Simulation summary

CH3CF3 → CF3CH2 + H (gas phase), parent molecule: 1,1,1-trifluoroethane / r2SCAN-D4//ωB97X-D3(BJ) (remark: not checked against measurements) / D_0: 4.27 eV